Computed values

diffusion of the Ru vacancy along the Σ5 (210)[001] symmetric tilt grain boundary in CsCl-type RuAl by DFT (PBEsol) (remark: not checked against measurements) => defect formation energy at the boundary minus that of the same defect in bulk RuAl -0.56 eV